Computed values

tetragonal Ru6Ti5Sb2 (No. 139) / a learned potential, on a structure that the potential relaxed and DFT didn't / MLIP-relaxed volume (no DFT relaxation) 15.85 Å³/atom / formation energy from a machine-learning potential on its own relaxed structure without DFT relaxation -0.624 eV atom⁻¹ / ML-potential decomposition energy (negative if stable, structure relaxed by the potential and not by DFT) 69 meV/atom
rhombohedral AlTa (No. 166) / a learned potential, on a structure that the potential relaxed and DFT didn't / MLIP-relaxed volume (no DFT relaxation) 16.16 Å³/atom / formation energy from a machine-learning potential on its own relaxed structure without DFT relaxation -0.263 eV atom⁻¹ / ML-potential decomposition energy (negative if stable, structure relaxed by the potential and not by DFT) 38 meV/atom; vs lab value: AlTa (phase not stated): formation enthalpy = -19.2 kcal/mol (298 K)